According to r2SCAN+rVV10, rhombohedral VMn3Te8 [R-3m, #166] has a DOS within ~0.4 eV of EF of 0.423 states/eV per atom, a spin polarisation near the Fermi level of 57.82 % and a largest atomic spin magnetic moment of 3.681 μ_B. According to vdW-DF-cx, Ge substituting for Te in NiAs-type MgTe [P63/mmc] (6.25% Ge) has a total spin magnetic moment of the cell of 2 μ_B and a largest atomic spin magnetic moment of 0.856 μ_B. According to HSE12s, the (100) surface of monoclinic FeIr2 [C2/m, #12] (d_slab = 18.6 Å) (remark: not the ground state) has a total magnetic moment per atom of 1.46 μB/atom. At the optPBE-vdW level, C15 LaRh2 [Fd-3m] (remark: doubtful: the average over energy may be far from the value at the Fermi level itself, and can even change the other way) shows a DOS within ~0.4 eV of EF of 0.726 states/eV per atom. At the LDA (VWN) level, a sheet of AcFBrI [R3m] (1 layer) shows a directional harmonic mean hole mass ⟨1/mh*⟩⁻¹ of 0.666 m_0. At the PET-MAD-S 1.6+D3(BJ) (machine-learned potential) level, triclinic B2TeSeS2 [P-1, #2] (remark: doubtful: the cell and its end members may not have kept one structure) shows an alloy formation enthalpy from the P-1 parent compounds BSeS and BTeS of 2.547 meV atom⁻¹. At the revM06 level, the point defect V_S⁰ (site 2 of 2) in monoclinic YAgS2 [C2/m, #12] (calculated in a cell of 32 atoms) shows a calculated widest DOS gap near the Fermi level EF of 3.654 eV and a calculated highest occupied to lowest unoccupied eigenvalue gap of 3.654 eV. At the hybrid DFT (HSE06) level, the (10-10) surface of rhombohedral CoNi2Zn [R-3m, #166] (d_slab = 5.1 Å) shows a DOS within ~0.2 eV of EF of 0.286 states/eV per atom, a spin polarisation near the Fermi level of -10.85 % and a largest atomic spin magnetic moment of 2.210 μ_B. At the DFT (r2SCAN) level, the (11-20) surface of trigonal BaZn2Sb2 [P-3m1, #164] (d_slab = 4.5 Å) shows a VBM depth below vacuum of 3.94 eV. According to hybrid DFT (HSE06), the point defect V_Te⁰ (site 1 of 2) in tetragonal La4InTe3 [I4/mmm, #139] (calculated in a cell of 32 atoms) has a DOS within ~0.4 eV of EF of 0.414 states/eV per atom. According to hybrid DFT (HSE06), the point defect Ni_Rh in trigonal SrRh2O6 [P-31m, #162] (substitution level 1/6) (remark: doubtful) has a total spin magnetic moment of the cell of 3 μ_B and a largest atomic spin magnetic moment of 1.103 μ_B. According to rev-vdW-DF2, tetragonal Hf4PdCu [P4/mmm, #123] has a calculated energy gap of 0.00 eV.